Calculated properties

Formula; Symmetry; Theory; V/N [Å³/atom]
CuAu-ordered GaAlAs2; P-4m2; rSCAN; 22.9